dititanium monoxide (space group P4_2/mnm, #136) by PET-MAD-S 1.6 (machine-learned potential) => volume 12 Å³ per atom
Sr2Fe3O5 (space group Cmmm, #65), spins alternating (001) planes by DFT (PBEsol) => volume 13 Å³ per atom
ScPb2TaO6 (space group P2_1/c, #14), at 6 GPa by HSE06 hybrid DFT => volume 13 Å³ per atom
ordered AlSb0.5P0.5 (space group I-42d, #122), at 2 GPa by DFT (PBEsol) => volume 25 Å³ per atom
YAgAl (space group C2/m, #12) by PET-OMat-S (machine-learned potential) => volume 22 Å³ per atom
LiBa2AgAs2 (space group P-6m2, #187) by PET-OMAD-S (machine-learned potential) => volume 27 Å³ per atom
HgZn4S2Te3 (space group R3m, #160), -0.5% biaxial strain in the (0001) plane by Stillinger-Weber (force field) => volume 26 Å³ per atom
Ni2Cu7Sn3 (space group Imm2, #44) by r2SCAN meta-GGA => volume 14 Å³ per atom